Calculated properties

| Compound | Symmetry | Method | Result |
|---|---|---|---|
| SrCrHO$_{2}$ | P4/mmm | r2SCAN | net magnetization 0.00 μB/atom |
| Cs$_{2}$SiTe$_{3}$ | C2/m | r2SCAN+rVV10 | formation energy from the elements -0.84 eV/atom |
| Cu5Ni2O7 | P1 | r2SCAN | calculated smallest valence-to-conduction band separation at the same k-point 0.89 eV |
| Hf$_{6}$Pt$_{16}$Si$_{7}$ | Fm-3m | r2SCAN | calculated density 16.11 g/cc; decomposition energy ΔE$_{d}$ (compound minus competing phases) 57 meV per atom; cohesive energy 6.58 eV/atom; density of states at the Fermi level 0.33 per eV per atom |
| SrMnP$_{2}$ | Amm2 | r2SCAN | calculated density 3.94 g/cc; cohesive energy 3.93 eV/atom |
| Li$_{8}$O(BO$_{3}$)$_{2}$ | P-1 | r2SCAN | net magnetization 0.00 μB/atom |
| Be$_{2}$Al$_{2}$Se$_{5}$ | C2 | r2SCAN+rVV10 | calculated density 4.10 g/cc; decomposition energy ΔE$_{d}$ (compound minus competing phases) 13 meV per atom; cohesive energy 4.16 eV/atom |
| SrPbFe$_{2}$O$_{6}$ | Fm-3m | r2SCAN+rVV10 | calculated density 7.40 g/cc; decomposition energy ΔE$_{d}$ (compound minus competing phases) 23 meV per atom; cohesive energy 5.08 eV/atom; density of states at the Fermi level 0.17 per eV per atom |